Computed values

kononovite (NaMgSO4F), neutral Mg on the S site, supercell size: 32 atoms, reference: pure elements by r2SCAN+D3(BJ) (remark: doubtful: it includes the strain energy of another functional's geometry) → defect formation energy 6.6 eV
Zr5TiN6 (P-3m1), neutral interstitial N, 36-atom supercell by r²SCAN → largest shift of a host atom 0.672 Å